B3LYP-D4/C-PCM gives the first intermediate in the aqueous cleavage of the Si-N bond of SiCl(OH)2-NHSiH3 (a cluster model of nitride with leftover Cl) by H3PO4 (3 further explicit waters, etchant at 1 mol/L, associative path; at this point: adduct) a Si–N distance to the leaving group of 1.704 Å.